Simulation summary

Formula  Space group  Case  Method  Remark  Calculated energy gap [eV]  experiment
hexagonal perovskite Ba5Ta4O15  -  -0.8% axial strain in the [1-100] direction  HSE06  -  4.67  unstrained Ba5Ta4O15 (layered perovskite type, P-3m1): band gap 3.9 eV (powder)
BaSr3O3  R3m, No. 160  -  HSE06  -  0.77  -
MgCd2HgSSe3  Pm, No. 6  -  r2SCAN  -  0.94  -
ZrCo2Sn  I4/mmm, No. 139  -  HISS  -  0.00  -
Mg3BN3 (magnesium boron nitride)  P4/mmm, No. 123  +2.4% [110] uniaxial strain, lateral dimensions fixed  PBEsol  doubtful: the gap is so narrow that the bands may be crossed or inverted  0.08  -
CaTaVO6  Cm, No. 8  -  HSE06  -  4.25  -
Sc2SnSe2S2  Cm  -  LDA (VWN)  -  0.26  -
SrCO3 (strontium carbonate)  C2/m, No. 12  lattice parameters set to BaCO3 values  HISS+SOC  -  6.39  -
CdZn3Hg2S5Se  Cm, No. 8  -  HSE06  -  1.40  -
BaSrCu2Si2  P-3m1, No. 164  -  r2SCAN  -  0.00  -
orthorhombic LaYO3  Pnma  +2.4% biaxial strain in the (001) plane  PBEsol  -  4.36  -
GaAl2AsBi2  P3m1, No. 156  -  LDA  -  0.00  -
SrCd2As2O8  R-3, No. 148  -  HSE06  -  3.77  -
SrCaNi2Zn  Imm2  -  HSE06  -  0.00  -
Ra3SrO4  Cmmm, No. 65  -  HSE06  -  3.08  -
GaBiO4  Cmmm, No. 65  [100]–[001] shear strain: +6.75%  HISS  -  2.41  -
Mo2SSe2Te  Pm, No. 6  +2% (001) biaxial strain  HISS  -  1.17  -
ordered Cd0.75Zn0.25Te  R3m, No. 160  -  HSE06  -  1.54  -
Fr2KLuI6  Fm-3m, No. 225  -  HSE06  -  4.51  -
Na2ZnSiTe4  I-4  -  HSE06  -  2.55  -
YSeF  P63/mmc  -  QSGW  -  3.51  -
ordered AlAs0.5Sb0.5  P-4m2, No. 115  -1.5% axial strain in the [110] direction  GAM  -  0.73  -
BeAg2GeTe3Se  P1  on the lattice of BeAg2SnTe3Se  HSE06  -  1.18  -
GaAlNSb  Cc, No. 9  -  DD-RSH-CAM  -  0.76  -